{"compound": "regular O atom (as a self-trapping site) near the interface of SiO2 on the polar faces of 4H-SiC", "system": "0.9 Å into the amorphous SiO2 from interface 1, the Si face, (0001), of 4H-SiC against SiO2, at a site bonded to 2 Si", "method": "HISS", "remark": "one site in one model; shallow levels aren't counted", "lowest-energy charge state throughout the 4H-SiC gap [e]": 0.00}